r²SCAN run on tetragonal ordered BeTe₀.₇₅Se₀.₂₅ (I4̄2m), temperature: 300 finished: phonon thermal conductivity κ_ph in the direction where it is highest, from the Boltzmann equation with r2SCAN at 300 K = 39.93 W/(m K), isotope-pure κ_ph at T = 300 K, averaged over directions (BTE, r2SCAN) = 57.60 W/(m K), relative weight of four-phonon processes in the scattering of heat-conducting phonons at 300 K (r2SCAN Boltzmann transport) = 6.2 %, MFP below which phonons contribute 50% of κ_lat at 300 K (r²SCAN, BTE) = 157.3 nm, phononic thermal conductivity κ_ph parallel to the crystallographic a axis at 300 K from the BTE at the r2SCAN level = 39.93 W/(m K), phonon thermal conductivity along b at 300 K from r²SCAN Boltzmann transport calculations = 39.93 W/(m K)
r2SCAN+rVV10 run on tetragonal CdAs₂ (I4₁22) finished: phonon thermal conductivity κ_ph in the direction where it is highest, from the Boltzmann equation with r2SCAN at 300 K = 5.51 W/(m K)
r²SCAN run on tetragonal BeAl₂S₄ (I4̄2m) finished: phonon thermal conductivity κ_ph in the direction where it is highest, from the Boltzmann equation with r2SCAN at 300 K = 28.38 W/(m K)
r2SCAN+rVV10 run on monoclinic BeP₂ (C2/c) finished: phonon thermal conductivity κ_ph in the direction where it is highest, from the Boltzmann equation with r2SCAN at 300 K = 94.08 W/(m K)